Computed values

HSE06 predicts that CsCoF4 [P-1] has a highest Co on-site moment magnitude within atom-centered spheres of 3.11 μB and a highest F on-site moment magnitude within atom-centered spheres of 0.19 μB.
r²SCAN predicts that ε-diiron nitride [P-31m] has an average Bader volume per Fe atom of 10.4 Å³ and an average Bader volume per N atom of 9.4 Å³.